Computed values

HSE06 hybrid DFT predicts that the (201) surface of Zn2HfO4 (C2/m) (ending in half a plane of O over half a plane of Hf, half a plane of O and Zn, from the bulk band edges) has an ionization potential of 6.8 eV. r2SCAN meta-GGA gives the (101) Ba4LaO5 surface (I4) (O-terminated, with Ba and O beneath) a work function of 2.3 eV. HSE06 hybrid DFT predicts that the V_O–B_Mg center in magnesium oxide (MgO) (Fm-3m) (remark: B_Mg–v_O can rearrange into a lower defect) has a net spin moment (charge +3) of 0 μB, a net spin moment (charge +2) of 1 μB, a net spin moment (charge +1) of 0 μB, a net spin moment (charge 0) of 1 μB and a net spin moment (charge -1) of 2 μB. HSE06 hybrid DFT gives germanium diiodide (GeI2) (P6_3mc) a calculated layer band gap of 2.80 eV.